Calculated properties

r²SCAN+SOC run on Ba4AgZn (P4/mmm, no. 123), palladium on the silver site, x_Pd = 25% finished: D(E) averaged from about 0.4 eV below to about 0.4 eV above EF = 0.968 states/eV per atom